PBEsol on rescaled r²SCAN geometries run on Ru in P63/mmc, no. 194, B-H interstitial pair, 96-site cell, pair separation 4.70 Å, no common host neighbours, B with 6 and H with 6 Ru neighbours (remark: not checked against measurements) finished: binding energy Eb (positive values indicate an attractive interaction) = -0.015 eV
ωB97X-D3(BJ) run on RuH3(O)F + SiH4 → RuH4(O) + SiH3F TS (ligand exchange, gas phase), reaction path with spin multiplicity 1 finished: unsigned imaginary frequency νi = 170 1/cm, length of the extra ruthenium-silicon bond connecting the two reaction partners = 2.78 angstrom, Mayer bond order of the extra ruthenium–silicon bond connecting the two reactant fragments = 0.28, Hirshfeld charge of the first reactant fragment = 0.02 e
r²SCAN+rVV10 run on bare β-Si3N4(0001), band of the antisymmetric C-H stretch of CH3 bonded to N (the 2nd highest in wavenumber of 3 such; one mode per cell) at the reacting site after the step SiMe3(NMe2) → SiMe3* + NMe2*, 1.5 nm² cell (remark: not checked against measurements; the product may have lower forms) finished: infrared band strength per cell for out-of-plane polarisation = 5.6 km/mol
r2SCAN run on rutile TiO2, chromium substitutional on titanium (CrTi), total magnetization (μB): 0 for q = +2, 1 for q = +1 (remark: a lower electronic state was found; depends on the cell's size; such values missed their lab check) finished: structural relaxation energy of the q = +2 state from the atomic positions of the q = +1 state = 0.93 eV, HR factor, q = +2, starting at the q = +1 geometry = 24, 1D effective phonon energy ħΩ, charge +2, +2/+1 CCD = 31 meV, structural relaxation energy of the q = +1 state from the atomic positions of the q = +2 state = 0.94 eV, HR factor, q = +1, starting at the q = +2 geometry = 36, 1D effective phonon energy ħΩ, charge +1, +2/+1 CCD = 21 meV
r2SCAN run on Al-for-Si substitution at the Σ3 (112)[1-10] STGB of fluorite-structured CoSi2, boundary loaded with 0.96 solute atoms per nm² finished: minimum Al-Co distance = 2.34 angstrom, minimum Al-Si distance = 2.49 angstrom, Q_Bader of solute Al = 2.19 e, GB expansion along the plane normal, referenced to the clean GB = 0.01 angstrom
PBEsol run on α-cristobalite SiO2(101) surface with 4.9 single silanol groups per nm², band of the antisymmetric C-H stretch of CH3 bonded to Hf (2 modes per cell) at the reacting site after the step O-H* + Hf(MeCp)2Me(OMe) → O-Hf(MeCp)2Me* + MeOH, supercell cross-section 1.6 nm² (remark: not checked against measurements; the product may have lower forms; rough, from few k-points) finished: absolute IR intensity A per cell (E ∥ surface, both directions summed) = 11 km/mol
PBE0-D3(BJ)/SMD//B3LYP-D4 run on aqueous cleavage of the Si-O bond of Si(OCH3)2(CH=CH2)-OCH3 by acid hydrolysis with H3O⁺, explicit solvation by 3 further H2O, 1 mol dm⁻³ etchant, associative mechanism as an alternative to the lowest route found (remark: this method missed its lab check; probably too high, as the hydronium must stay beside the bond) finished: activation free energy at 25 °C (largest rise from the reactants or any earlier minimum) = 83.1 kJ mol⁻¹
BEEF-vdW on rev-vdW-DF2 geometries run on bare NiAl(110), ordered monolayer of the thiol C8H18S (R-SH → RS* + ½ H2, R = octyl), 3.46 molecules per nm², 2 per cell (remark: this kind of calculation missed its lab check; such changes were mostly too negative) finished: WF shift vs. uncoated substrate = -0.99 eV
r²SCAN+rVV10//rev-vdW-DF2 run on reaction Sc(Me-amd)Cp2(g) + 1/2 Si2H6(g) → ScSi(s) + 5/2 CpH(g) + 3/2 HCN(g) + 11/4 H2(g) + 1/4 N2(g), Me-amd: N,N'-dimethylacetamidinate (remark: this method missed its lab check, putting depositions too far uphill) finished: ΔEel for the reaction = 6.47 eV, reaction free energy at 200 °C with each gas at 1 bar = 2.32 eV, reaction free energy at 300 °C with each gas at 1 bar = 1.59 eV, reaction free energy at 400 °C with each gas at 1 bar = 0.86 eV
HSE06 run on monoclinic HfO2, indium-hydrogen pair (In_{Hf}–H_{i}), charge -1, spin 1/2, about C1 symmetry, nucleus: Hf with 7 O at 2.05 to 2.23 Å, 3.35 Å from the atom with the most spin (remark: this charge is never the stable one) finished: net unpaired spin inside the atomic Voronoi polyhedron = 0.031 electrons, spin-up minus spin-down s occupation in the atom's PAW sphere = 0.001 electrons, d contribution to the site's PAW-sphere spin magnetisation = 0.030 electrons
optB88-vdW//rev-vdW-DF2 run on CH2CCH2 adsorbed on Ni-terminated δ-Ni2Si(100) (axes b < a < c) precovered with 8.6 SiCl per nm², 1.05 nm² cell (remark: the same calculation in rev-vdW-DF2 missed its lab check on clean surfaces; the layer has a lower arrangement that the search missed) finished: ΔE_ads (negative for stable adsorption) = -0.32 eV
transition-state theory on r²SCAN+rVV10 with PBEsol's prefactor run on one adsorbed copper atom at a step with a triangular microfacet (B type) on the (0001) surface of zirconium (remark: this method missed its lab check on barriers; the slab's magnetism may be an artefact) finished: terrace diffusion hop rate per path at 25 °C = 6.1e+10 s⁻¹